{"formula": "O interstitial near the SiO₂/GaN(11̄00) interface", "case": "5.4 Å into the GaN from interface 1, bonded to 4 Ga at charge +2, bonded to 1 Ga + 1 N at charge 0", "xc": "HISS", "remark": "one site in one model; shallow levels aren't counted; includes a wider rearrangement of the stack; the defect moves or rebonds away from this site", "lowest-energy charge state with the Fermi level at the GaN valence band edge [e]": 2, "q(EF = E_CBM), GaN [e]": 0.00}